First-principles data

Crystal; Space group; Case; Functional; Remark; Result; measured
BiSb2Te3; P-3m1; neutral Te-site vacancy (next to 3 Sb), simulation box of 48 atoms; HSE06+D3(BJ); -; computed occupied-unoccupied gap 0.110 eV; -
TcF2Cl2; Cmmm; neutral Tc-site vacancy, 30-site supercell, all Δμ = 0 relative to the elemental phases; PET-OMat-S (machine-learned potential); doubtful: it includes the strain energy of another functional's geometry; E_form 6.38 eV; -
InGeS3; P-31m; two-dimensional structure, 2L; r2SCAN+D3(BJ)-ATM; -; cleavage energy 0.22 J/m^2; -
DyBa2SbO6; Fm-3m; -; r2SCAN meta-GGA; -; "DOS within ~0.4 eV of EF 0.408 states/eV per atom; degree of spin polarisation around EF -100 %; maximum local spin moment 4.886 μ_B"; -
PbS (lead sulfide); P2_1/m; -; DFT (PBEsol); -; "computed max. energy gap near EF 0.438 eV; computed occupied-unoccupied gap 0.438 eV"; PbS (phase not stated): band gap = 0.41 eV (bulk crystal)
Sc4O (scandium oxide); Cmce; (110) surface plane, slab thickness = 11.2 Å; r2SCAN meta-GGA; -; DOS within ~0.2 eV of EF 1.412 states/eV per atom; -
Cs2UBr6 (cesium uranium bromide); Fm-3m; -; HSE06 hybrid DFT; doubtful; "DOS within ~0.4 eV of EF 0.468 states/eV per atom; degree of spin polarisation around EF 100 %"; -
CeCo3B2; P6/mmm; Al substituting for Co, 1 in 18; r2SCAN+rVV10+SOC; -; DOS within ~0.4 eV of EF 0.664 states/eV per atom; -
PdNiGe; P4/nmm; Mo substituting for Pd, 12.5% Mo; r2SCAN meta-GGA; -; DOS within ~0.4 eV of EF 0.377 states/eV per atom; -
YbPdBi; F-43m; neutral Yb-on-Bi antisite, 24-atom cell; MS-PBEl; -; DOS within ~0.4 eV of EF 0.601 states/eV per atom; -
MgNiSi; P4/nmm; (100) surface, 3.8 Å film; DFT (PBEsol); doubtful; vacuum work function 4.29 eV; -
HgAg4Ge2S7; Cc; -; HSE06 hybrid DFT; -; "computed max. energy gap near EF 1.572 eV; computed occupied-unoccupied gap 1.572 eV"; -
Dy-Ni-In compound DyNiIn2; Cmcm; -; DFT (PBEsol); -; formation energy -0.49 eV atom⁻¹; -
Y2Pd9Te (yttrium palladium telluride); P4/mmm; Bi substituting for Y, 1-in-4 replacement; r2SCAN+SOC; -; DOS within ~0.4 eV of EF 0.465 states/eV per atom; -
InGa2As2Sb; Imm2; (100) surface, 8.4 Å film; r2SCAN meta-GGA; -; electron affinity χ 3.78 eV; -
Co-Ni-Al compound Co4NiAl3; R3m; (11-20) surface plane, slab thickness = 3.9 Å; DFT (PBEsol); -; net magnetic moment μ 0.78 μ_B/atom; -
Pt3Te8 (platinum telluride); R-3; (0001) surface plane, slab thickness = 10.8 Å; rVV10; -; vacuum work function 4.79 eV; -
Ta3NbRu5Co; Cm; -; DFT (PBEsol); -; formation energy -0.27 eV atom⁻¹; -
Ba2PbNb2O8 (barium lead niobium oxide); R-3m; -; HSE06 hybrid DFT; -; formation energy -2.68 eV atom⁻¹; -
Ni2AuInSb (nickel gold indium antimonide); P3m1; (11-20) surface plane, slab thickness = 4.2 Å; DFT (PBEsol); -; vacuum work function 4.59 eV; -
BaY2O4 (barium yttrium oxide); Cmcm; Ac substituting for Ba, 1-in-4 replacement; DFT (PBEsol); -; substitution energy E_sub -0.16 eV; -
AlSc3As4S16; I-4; -; HSE06 hybrid DFT; -; volume per atom 26.8 Å3/atom; -
GaBiO4 (gallium bismuth oxide); Cmmm; -; DFT (PBEsol); doubtful: the k-points may have missed a band edge, or a crossing of bands; computed occupied-unoccupied gap 0.125 eV; -
SiTe; Cmc2_1; -; MACE-MPA-0+D3(BJ) (machine-learned potential); -; K0 28 GPa; -
anatase TiO2; I4_1/amd; Au substituting for Ti, 1-in-10 replacement; DFT (PBEsol); -; "computed max. energy gap near EF 0.969 eV; computed occupied-unoccupied gap 0.317 eV"; undoped TiO2 (anatase, I41/amd): band gap = 3.2 eV (bulk value)
Mg-La-Cu-Ga compound MgLaCuGa; F-43m; neutral Ga-site vacancy, 32-site supercell, all Δμ = 0 relative to the elemental phases; PET-OMAD-S (machine-learned potential); -; E_form 0.90 eV; -
V4Ni5; I4/mmm; Cu substituting for Ni (next to 8 Ni and 4 V), 1 in 15; DFT-LDA; -; DOS within ~0.4 eV of EF 1.161 states/eV per atom; -
Sn3Sb4 (tin antimonide); C2/m; -; r2SCAN-L; -; DOS within ~0.4 eV of EF 0.402 states/eV per atom; -
Ca-Ni-Zn compound Ca2NiZn7; C222; Au substituting for Zn (site 2 of 5), 1-in-21 replacement; HSE06 hybrid DFT; doubtful; substitution energy E_sub -0.52 eV; -
Mg2SiO4; P-3m1; Sn substituting for Si, 25% Sn; r2SCAN+D3(BJ); -; "computed max. energy gap near EF 4.066 eV; computed occupied-unoccupied gap 4.066 eV"; undoped Mg2SiO4 (forsterite, Pnma): band gap = 8.7 eV (300 K, normal-incidence specular reflectance)
Pd-Cu compound Pd8Cu; I4/mmm; -; HSE06 hybrid DFT; -; DOS within ~0.2 eV of EF 0.942 states/eV per atom; -
Sc4SbS2; P2_1/m; -; vdW-DF-cx; -; DOS within ~0.4 eV of EF 0.603 states/eV per atom; -